Computed values

A surface O atom (bonded to 3 Ru, and to Si of the adsorbate; 0.2 Å above the adsorbate-free surface's top heavy atom) beside reacted SiHMe3 (split into C3H9Si (on O) and H (on Ru)) on 0.25 ML O(hcp)/Ru(0001)-(2×2) (0.99 nm⁻² coverage) was studied in r2SCAN+rVV10 (remark: other products may be lower), where its length of the shortest oxygen–ruthenium bond equals 2.12 Å, its largest bond length d(O–Ru) equals 2.15 Å and its length of the O-Si bond to the adsorbed species equals 1.70 Å.